Calculated properties

Q: What does SevenNet-l3i5 (machine-learned potential) give for the ordered Hg0.5Zn0.5Te (11-20) surface [No. 156] (9.0 Å film)?
A: The surface energy is 0.08 J/m².

Task: estimate the PBEsol+D3(BJ) result for the (110) surface of rock-salt ZnO [Fm-3m] (12.1 Å film).
Answer: surface energy 2.46 J/m²

Q: What does PET-MAD-S 1.6 (machine-learned potential) give for the (11-20) surface of Ti [P6/mmm] (6.9 Å film)?
A: The surface energy is 2.37 J/m².
Experiment gives Ti (P63/mmc) a mean surface energy of 1.7 J/m².

Task: estimate the DFT (PBE) result for the intermetallic CrFe4 (100) surface [No. 12] (11.4 Å film) (remark: doubtful: it includes the strain energy of another functional's geometry).
Answer: surface energy 2.81 J/m²

Task: estimate the DFT (PBEsol) result for the ordered W0.5Mo0.5N (110) surface [No. 25] (9.1 Å film).
Answer: surface energy 2.04 J/m²

Task: estimate the r2SCAN meta-GGA result for the ZrTi2N2O (110) surface [No. 107] (4.4 Å film).
Answer: surface energy 1.27 J/m²

Task: estimate the DFT (PBE) result for the 4H-copper (0001) surface [No. 194] (18.7 Å film) (remark: doubtful: it includes the strain energy of another functional's geometry).
Answer: surface energy 1.26 J/m²
Measurements on Cu (Fm-3m) find a mean surface energy of 1.73 J/m².

Q: What does DFT (PBE) give for the Sn2Ge2C (010) surface [No. 8] (7.9 Å film)?
A: The surface energy is 0.41 J/m².

Task: estimate the optB88-vdW result for the (100) surface of InAl2P3 [I-4m2] (4.0 Å film) (remark: doubtful: it includes the strain energy of another functional's geometry).
Answer: surface energy 0.82 J/m²

Q: What does AM05 give for the α-aluminum hydride (11-20) surface (9.0 Å film) (remark: doubtful: it includes the strain energy of another functional's geometry)?
A: The surface energy is 0.57 J/m².

Task: estimate the DFT (PBE) result for a (010)-oriented surface of TiPtSi2 (titanium platinum silicide) [No. 31] (5.5 Å film) (remark: doubtful: it includes the strain energy of another functional's geometry).
Answer: surface energy 1.62 J/m²

Q: What does DFT (PBEsol) give for the intermetallic TaNbW2Mo2 (010) surface [No. 38] (6.8 Å film)?
A: The surface energy is 3.18 J/m².